DFT results

r2SCAN+rVV10 run on Cd(0001)/SrSnO3(001) interface (remark: this method failed a lab check: a work of adhesion's change between two substrates) finished: ideal work of separation (W_sep) = 0.78 J/m^2, W_adh (upper limit 2 × metal surface energy) = 0.78 J/m^2, angle of contact = 45 degrees
r2SCAN+rVV10 run on MgTe2O5(001) deposited on tetragonal GeO2(100) finished: separation work = 0.22 J/m^2, shortest film–substrate distance = 2.82 angstrom, interface dipole barrier = -0.68 eV
r2SCAN run on WC on top of GaN(000-1) finished: areal energy density of the interface = 2.20 J/m^2
r2SCAN run on amorphous SiO2/largely crystalline HfO2 with an oxide layer of Zr, at 10.9×10¹⁴ cations/cm² (remark: a learned potential made the glass; this method failed its lab check) finished: Vth shift = -0.118 V, additional thickness = 3.901 angstrom, energy per cation with respect to the bulk crystalline oxide = 0.341 eV
r2SCAN with HSE06 band edges run on Pt2Ga3 on Ge(111) (remark: this method failed its lab check) finished: n-SBH = 0.61 eV, p-SBH = 0.04 eV
r2SCAN with HSE06 band edges run on Hf2Si on Si(111), with segregated N (remark: this method failed its lab check) finished: n-SBH = 0.49 eV, p-SBH = 0.63 eV
HSE06 + SOC run on ZnTe0.5625Se0.4375/Zn0.5625Hg0.4375Se heterostructure (substrate: InP(001)) finished: conduction band lineup (Zn0.5625Hg0.4375Se measured from ZnTe0.5625Se0.4375) = -1.231 eV, valence band lineup (ZnTe0.5625Se0.4375 measured from Zn0.5625Hg0.4375Se) = 0.324 eV, calculated band gap of ZnTe0.5625Se0.4375 = 1.893 eV, calculated band gap of Zn0.5625Hg0.4375Se = 0.986 eV
r2SCAN run on YSi on top of Si(001), with S segregation finished: areal energy density of the interface = 0.44 J/m^2
r2SCAN with HSE06 band edges run on ErGa2 on top of α-Ga2O3(0001) (remark: this method failed its lab check; 4f levels left out) finished: n-SBH = 0.01 eV, p-SBH = 4.61 eV
r2SCAN run on largely disordered Sr3Ni/amorphous Al2O3 interface (remark: a learned potential made the glass) finished: work function of the separated electrode = 2.611 eV, work of separation W_sep without relaxation = 3.018 J/m^2
r2SCAN+rVV10 run on Im-3m K(110) on P4/mmm MnPt(110) finished: separation work = 1.10 J/m^2, shortest film–substrate distance = 3.08 angstrom, V_CPD = -2.13 eV
r2SCAN+rVV10 with HSE06 band edges run on HfW2(100)/Gd3BiO3(100) (remark: this method failed a lab check: a barrier's change between two metals on one substrate; 4f levels left out) finished: n-SBH = 0.82 eV, p-SBH = -0.20 eV
r2SCAN run on NiSi2 on top of 6H-SiC(000-1) finished: areal energy density of the interface = 1.59 J/m^2
r2SCAN run on crystalline TiW/amorphous Al2O3 interface, with 2 interfacial O atoms per nm² (remark: a learned potential made the glass) finished: work function of the separated electrode = 4.524 eV, work of separation W_sep without relaxation = 2.941 J/m^2
r2SCAN+rVV10 run on NiAl(110) deposited on MgGeAs2(110) (remark: this method failed a lab check: work of separation) finished: separation work = 1.53 J/m^2
r2SCAN with hybrid band edges run on amorphous Zn0.7Zr0.3O1.3 on GaN (remark: a learned potential made the glass) finished: valence band offset (hole barrier) = 0.667 eV
r2SCAN+rVV10 with HSE06 band edges run on SrO(100) on top of Cs2TeBr6(100) finished: valence band lineup (SrO measured from Cs2TeBr6) = 0.51 eV, conduction band lineup (SrO measured from Cs2TeBr6) = 2.85 eV
r2SCAN+rVV10 with HSE06 band edges run on Pn-3m SiC2N4(100) on C2/m HgCdO2(100) finished: valence band lineup (SiC2N4 measured from HgCdO2) = -0.19 eV, conduction band lineup (SiC2N4 measured from HgCdO2) = 3.52 eV
r2SCAN+rVV10 with HSE06 band edges run on La2SiO5(100) on top of SrCl2(110) finished: valence band lineup (La2SiO5 measured from SrCl2) = 0.45 eV, conduction band lineup (La2SiO5 measured from SrCl2) = 0.05 eV
r2SCAN+rVV10 run on Pd(111)/La-terminated La2SiO5(010) interface finished: metal–substrate distance = 2.27 angstrom
r2SCAN run on MoSe2 monolayer covered by amorphous Si0.1Hf0.9O2 (remark: a learned potential made the glass; this method failed its lab check) finished: dielectric film density = 8.129 g/cm3, high-frequency dielectric constant of the insulator = 3.819
r2SCAN+rVV10 with HSE06 band edges run on bilayer with WTe2 on top of HfSeS (remark: unreliable, as it has next to no gap) finished: conduction band lineup (WTe2 measured from HfSeS) = 1.050 eV
r2SCAN run on Gd on top of GaN(10-10) finished: areal energy density of the interface = -2.45 J/m^2
r2SCAN+rVV10 run on ZnSb(010) deposited on PbZrO3(100) finished: separation work = 0.45 J/m^2, shortest film–substrate distance = 1.92 angstrom, interface dipole barrier = 0.30 eV